* A15 W, -2.4% biaxial strain parallel to (110): GFN1-xTB (tight binding) E$_{strain}$ 26.44 meV/atom, avg. in-plane stress (+ = tension) -10.18 GPa
* BaLa$_2$SnO$_6$ (R3, No. 146), ε_[0001] = +1.5%, uniaxial: DFT-PBEsol E$_{strain}$ 0.772 meV/atom, applied uniaxial stress (σ > 0 for tension) 0.997 GPa
* post-perovskite MgGeO3 (Cmcm), +1% biaxial strain in the (010) plane: DFT-PBEsol E$_{strain}$ 2.511 meV/atom, avg. in-plane stress (+ = tension) 4.301 GPa
* montroydite (HgO) (Pnma, No. 62), applied [100]–[001] shear of +1.12%: vdW-DF-cx (remark: doubtful: it relaxed to a cell whose proportions differ from the given one's by over 8%) E$_{strain}$ 0.133 meV/atom, shearing stress (τ) 0.256 GPa
* Y4Se3SCl4 (Fmm2), +1.5% shear strain between [100] and [001]: vdW-DF E$_{strain}$ 0.114 meV/atom, shearing stress (τ) 0.081 GPa
* ScNbO$_4$ (Cmc2$_1$, No. 36), +1.6% biaxial strain parallel to (001): AM05 E$_{strain}$ 5.762 meV/atom, avg. in-plane stress (+ = tension) 4.446 GPa
* Mg2Cd2SSe3 (P3m1), +1% biaxial strain in the (11-20) plane: PET-MAD-S 1.6+D3(BJ) (machine-learned potential) E$_{strain}$ 1.325 meV/atom, avg. in-plane stress (+ = tension) 0.776 GPa
* zinc blende GaAs, applied [110]–[001] shear of +0.75%: DFT-r2SCAN E$_{strain}$ 0.230 meV/atom, shearing stress (τ) 0.448 GPa
* In$_2$Ga$_2$Se$_3$Te (Cm, No. 8), biaxially strained by +2% in the (100) plane, cell otherwise fixed: SevenNet-0+D3(BJ) (machine-learned potential) E$_{strain}$ 5.992 meV/atom, avg. in-plane stress (+ = tension) 1.593 GPa
* Ge$_2$As$_2$Te$_5$ (P$\bar{3}$m1, No. 164), ε_[11$\bar{2}$0] = -2.25%, uniaxial: vdW-DF2 E$_{strain}$ 1.155 meV/atom, applied uniaxial stress (σ > 0 for tension) -0.789 GPa
* Zn$_3$MoO$_6$ (R3, No. 146), -1% biaxial strain parallel to (0001): DFT-PBEsol E$_{strain}$ 1.911 meV/atom, avg. in-plane stress (+ = tension) -2.909 GPa
* Fe$_2$Co$_3$Ge (P$\bar{3}$m1, No. 164), -3% [0001] uniaxial strain, lateral dimensions fixed: MACE-MPA-0 (machine-learned potential) E$_{strain}$ 13.64 meV/atom, applied uniaxial stress (σ > 0 for tension) -13.02 GPa